DFT results

Compound & Symmetry & Case & Method & Remark & Surface energy γ [J m-2] \\
\hline
LaBr₂ (lanthanum dibromide) & #164 & (101̄3) surface plane & r2SCAN+D4 & perhaps lowered by a distortion & 0.22 \\
LaSc₂S₄ & #63 & (001) surface plane & r²SCAN & - & 0.80 \\
Ti₂MnFe & #225 & (311) surface plane & r²SCAN & - & 2.12 \\
ordered Tl₃CdBr₁.₅Cl₃.₅ & #6 & (011) surface plane & r2SCAN+rVV10 & - & 0.32 \\